LaCo2NiB2 [Cmmm]
functional: r2SCAN
density: 8.09 g/cm³
cohesive energy: 5.38 eV/atom
states at Fermi level: 0.269 per eV per atom

Zr3Al4C6 [R-3m]
functional: r2SCAN
density: 4.76 g/cm³
energy above competing phases: 33 meV/atom
cohesive energy: 6.52 eV/atom
states at Fermi level: 0.15 per eV per atom

Cu2Te2I [Immm]
functional: r²SCAN+rVV10
density: 6.58 g/cm³
energy above competing phases: 61 meV/atom
cohesive energy: 3.01 eV/atom
states at Fermi level: 0.38 per eV per atom

Nb2B3Cl [Cmcm]
functional: r²SCAN+rVV10
density: 5.68 g/cm³
energy above competing phases: 56 meV/atom
cohesive energy: 6.56 eV/atom
states at Fermi level: 0.29 per eV per atom

MgIrSn4 [I4/mcm]
functional: r2SCAN
density: 8.56 g/cm³
cohesive energy: 3.79 eV/atom
states at Fermi level: 0.454 per eV per atom

KAlAs2O7 [P-1]
functional: r²SCAN+rVV10
density: 3.76 g/cm³
energy above competing phases: -23 meV/atom
cohesive energy: 4.82 eV/atom
experimental value: density 3.712 g/cm³ (triclinic, calculated from lattice parameters, X-ray diffraction)

Tl2SrSe2 [R-3m]
functional: r²SCAN+rVV10
density: 6.93 g/cm³
energy above competing phases: 9 meV/atom
cohesive energy: 3.61 eV/atom

NaCa2Pd3H2 [P4/mmm]
functional: r2SCAN
density: 5.53 g/cm³
energy above competing phases: 99 meV/atom
cohesive energy: 3.28 eV/atom
states at Fermi level: 0.24 per eV per atom

NaCN phase III
functional: r2SCAN
density: 1.72 g/cm³
energy above competing phases: 191 meV/atom
cohesive energy: 4.79 eV/atom
experimental value: NaCN (cubic, Fm-3m): density 1.6 g/cm³

CsCuS2 [Cmcm]
functional: r2SCAN
density: 3.28 g/cm³
cohesive energy: 3.32 eV/atom

Li2CaSiO4 [I-42m]
functional: r2SCAN
density: 2.97 g/cm³
energy above competing phases: -19 meV/atom
cohesive energy: 5.57 eV/atom

Na3HS [Pm-3m]
functional: rev-vdW-DF2
density: 2.00 g/cm³
energy above competing phases: 56 meV/atom